Calculated properties

reaction Rh(cod)(Cp)* → Rh(cyclo[CCH2CH2CHCHCH2CH2CH])(Cp)* + H* on Rh(211) precovered with 1.1 (Cp) per nm², 1.78 nm² cell, cod: 1,5-cyclooctadiene; rev-vdW-DF2 (remark: this method missed its lab check on clean surfaces' barriers; an adsorbate's ring lies on the surface, and has nearly left its metal); activation barrier from the adsorbed reactant 0.75 eV
monoclinic HfO2, scandium dopant on a hafnium site adjacent to a fluorine dopant on an oxygen site, charge -1, spin 1/2, on the O site with 3 Hf at a mean 2.08 Å, about C1 symmetry, nucleus: Hf with 7 O at 2.07 to 2.24 Å, 3.22 Å from the atom with the most spin; r²SCAN on HSE06 geometries (remark: hardly checked against measurements for such a metal; the orbital term is left out, and may be large; the isotropic part lacks core polarization); isotropic ¹⁷⁷Hf hyperfine coupling a -25.1 MHz; axial ¹⁷⁷Hf hyperfine coupling b (A∥ = a + 2b) 4.88 MHz
hafnium zirconium oxide (HfZrO4) in Pc, tantalum dopant on a hafnium site adjacent to a nitrogen dopant on an oxygen site, polar orthorhombic phase, Hf and Zr in alternate (001) planes, charge +1, spin 1/2, on the O site with 2 Hf and 1 Zr at a mean 2.11 Å, about C1 symmetry, nucleus: O with 2 Hf at 2.03 to 2.16 Å and 1 Zr at 2.15 Å, 2.68 Å from the atom with the most spin; PBEsol on HSE06 geometries (remark: this charge is never the stable one); isotropic ¹⁷O hyperfine coupling a -9.73 MHz; axial ¹⁷O hyperfine coupling b (A∥ = a + 2b) -8.46 MHz; quadrupole coupling eQVzz/h of ¹⁷O 1.54 MHz; net spin on the atom (in its Voronoi cell) 0.053 electrons
an O vacancy with added 2 H near the interface of orthorhombic Hf0.5Zr0.5O2(100) on amorphous SiO2, 1.8 Å into the orthorhombic Hf0.5Zr0.5O2 from interface 1; HISS (remark: one site in one model; the passivant doesn't stay bonded at the defect; the defect moves or rebonds away from this site; the same calculation in HSE06 missed its lab check); transition level above valence band of orthorhombic Hf0.5Zr0.5O2 (+4/0) 4.21 eV
amorphous ternary oxide containing indium and gallium in a mole ratio of 1 to 5, O atom (bonded to 3 Ga; 3.85 Å from the defect) at interstitial H (charge -1; as a hydroxyl; nearest metals Ga at 2.4 Å, Ga at 2.5 Å, Ga at 2.5 Å, Ga at 2.7 Å and Ga at 2.8 Å); HSE06 on r²SCAN geometries (remark: such values missed their lab check; a learned potential made the glass; metals trap two of the electrons, and in HSE06 such forms are almost never as stable as charge +1); quadrupole coupling C_Q of ¹⁷O 5.37 MHz
zinc-blende InP in F-43m, Ta on In's site, net spin 1 μB at charge +1 and 2 μB at charge 0; DFT-HSE06 (remark: from an extrapolated curve; such barriers missed their lab check, and real ones can be far lower); classical capture barrier from the configuration-coordinate curves (hole capture at charge 0) 1.41 eV
second transition state in the aqueous cleavage of the Si-O bond of Si(CH3)(OH)2-OSi(OH)3 (a cluster model of a low-k organosilicate) by two HF, 3 further explicit waters, etchant at 1 mol/L, its parts already together, associative path; at this point: Si-O breaks and 2 H transfers; ωB97M-V/SMD//B3LYP-D4; Si-O Wiberg bond order (bond to the leaving group) 0.39; intrinsic atomic orbital charge on the central Si 1.83 e; intrinsic atomic orbital charge on the leaving O -0.94 e
Ge(100)-(2×1), with one SH and one H on each dimer, and every SH on the same side of the row, etch step (*Ge)2(*GeH)Ge(SH) + H2O(g) + H2O(g) → (*Ge)2Ge(OH)(SH) + *GeH2 + H2O(g) (H2O breaking the Ge-Ge dimer bond, with a second H2O as the proton's relay), at a site where one Ge atom starts bonded to S at 2.26, Ge at 2.45, Ge at 2.46, Ge at 2.50 Å, 1.28 nm² cell; transition-state theory on r²SCAN+rVV10 (remark: this method missed its lab check on barriers); log10 of the rate constant of crossing the barrier in s⁻¹ (from the adsorbed state, 25 °C) -12.0; log10 of the rate constant of crossing the barrier in s⁻¹ (from the adsorbed state, 250 °C) -1.8; log10 of the rate constant of crossing the barrier in s⁻¹ (from the adsorbed state, 600 °C) 3.6
amorphous ternary oxide containing indium and zinc in a mole ratio of 1 to 5, O atom (neighbours Zn at 1.88 Å (which has 4 O), Zn at 1.99 Å (5 O), Zn at 2.03 Å (5 O), Zn at 2.13 Å (5 O)), pristine structure from quench run 4; LAK ΔSCF on r²SCAN geometries (remark: not checked against measurements; a learned potential made the glass); core-level O 1s binding-energy shift (relative to its element's mean in the defect-free film) -0.53 eV
zinc oxide (ZnO), lithium at an interstitial site adjacent to a nitrogen dopant on an oxygen site, charge 0, Cs symmetry, local vibrational mode: the 5th highest of 6, mostly of atoms other than the defect's N and Li, in a phonon gap; DFT-r2SCAN; share of the mode's kinetic energy (on an O 1.91 Å from the defect's Li, the higher in share of 2 such) 0.59; share of the mode's kinetic energy (on an O 1.91 Å from the defect's Li, the lower in share of 2 such) 0.21; share of the mode's kinetic energy (on a nearby O) 0.03; share of the mode's kinetic energy (on a Zn 2.41 Å from the defect's Li) 0.02
tantalum silicide (TaSi2) in P6222, free-standing 0.78 nm thick (10-10) film, [0001] transport at 300 K, 11-atomic-layer slab with two Si-terminated surfaces, each cleaved 0.66 Å above the underlying Si layer; RPBE on rescaled r²SCAN geometries (remark: not checked against measurements); ballistic conductance per width (Fermi level shifted by -0.2 eV) 5.44 G₀/nm; ballistic conductance per width (Fermi level shifted by -0.1 eV) 4.18 G₀/nm; ballistic conductance per width (Fermi level shifted by +0.1 eV) 3.56 G₀/nm; ballistic conductance per width (Fermi level shifted by +0.2 eV) 3.21 G₀/nm
lone Ru adatom on 3% biaxially compressed Au(111); r²SCAN+rVV10; distance to the nearest Au atom (at the easiest hop's saddle) 2.63 Å; height above the clean surface's outermost atom (at the easiest hop's saddle) 1.97 Å; Bader charge (at the easiest hop's saddle) 0.47 e; magnitude of its Hirshfeld spin moment (at the easiest hop's saddle) 2.91 μB
gaseous In(hmds), name: (bis(trimethylsilyl)amido)indium; binary-encounter-Bethe (BEB) theory on G0W0 levels//ωB97X-D3(BJ) (remark: not checked against measurements); total electron-impact ionization cross section at 70 eV 33.5 Å²; total electron-impact ionization cross section at 100 eV 32.1 Å²; total electron-impact ionization cross section at 200 eV 25.0 Å²; total electron-impact ionization cross section at 500 eV 14.6 Å²; total electron-impact ionization cross section at 1000 eV 8.80 Å²
bare TiN(100), F atom (bonded to C, and to Ti of the surface) of intact adsorbed CH3F, coverage 0.86 per nm²; r²SCAN ΔSCF on r²SCAN+rVV10 geometries (remark: its lab check passed, but had no case like this); core-level F 1s binding energy (from the Fermi level, calibrated to one measured line) 688.06 eV
RP-phase Ba4Ti3O10, (001) film at +2% biaxial strain, space group Fmm2, the ideal Ruddlesden-Popper cell's axes a ≤ b, single domain at 0 K and fixed strain; DFT-PBEsol (remark: the same calculation in r2SCAN+rVV10 missed its lab check; the cell is polar, so this may be a frozen ferroelectric's response); permittivity between fields of ±1 MV/cm (normal to the film) 29.9; polarization induced by 1 MV/cm (normal to the film) 2.56 μC/cm²; energy density stored at 1 MV/cm (normal to the film) 1.28 J/cm³
the gas-phase silylation WO2Cl2 + SiH2Cl2 → WO2(SiHCl2)Cl + HCl; transition-state theory with Eckart tunneling on PW6B95-D3(BJ)//ωB97X-D3(BJ) (remark: not checked against measurements); log10 of the rate constant in cm³ molecule⁻¹ s⁻¹ (100 °C, high-pressure limit) -38.5; log10 of the rate constant in cm³ molecule⁻¹ s⁻¹ (200 °C, high-pressure limit) -33.4; log10 of the rate constant in cm³ molecule⁻¹ s⁻¹ (300 °C, high-pressure limit) -30.1; log10 of the rate constant in cm³ molecule⁻¹ s⁻¹ (400 °C, high-pressure limit) -27.8